{"formula": "SnW3O8", "sg": "Immm, #71", "xc": "PBE", "remark": "doubtful: the cell and its end members may not have kept one structure", "mixing enthalpy with respect to P42/mnm SnO2 and P42/mnm WO2 [meV per atom]": 94.57}
{"formula": "BeAl2Rh3", "sg": "P-3m1, #164", "xc": "PET-OMAD-S (machine-learned potential)", "K_0 [GPa]": 193}
{"formula": "Be", "sg": "P63/mmc, #194", "xc": "r²SCAN", "remark": "doubtful", "electrical resistivity at 300 K [μΩ-cm]": 3, "experiment": "resistivity = 4 μΩ cm (298 K, conductivity)"}
{"formula": "rock-salt LaS", "sg": "Fm-3m, #225", "case": "under biaxial strain of -1% in the (001) plane", "xc": "PBEsol", "e-ph resistivity at 300 K (I ∥ ab) [μΩ-cm]": 13.22, "c-axis ρ_e-ph at 300 K [μΩ-cm]": 14.40, "λ": 0.360, "electronic mean free path at T = 300 K [nm]": 8.454, "experiment": "unstrained LaS (NaCl type, Fm-3m): resistivity = 30 μΩ cm"}